Formula & Symmetry & Method & Calculated band gap [eV] \\
\hline
AuGeP2 & I-42d & r²SCAN & 0.00 \\
Y6Cu2Zn & Immm & r²SCAN & 0.00 \\
Sr3Ca5Mn4Fe4O24 & Cm & HSE06 & 0.00 \\
Hg2Cr2TaSe6 & C2/m & HSE06 & 0.00 \\
LaCoNiAs2 & I-4m2 & HSE06 & 0.00 \\
Ca2AsAt & R-3m & HSE06 & 2.28 \\
Cs3KCu2F9 & P-3m1 & HSE06 & 0.89 \\
SrCaN & P21/m & HSE06 & 0.00 \\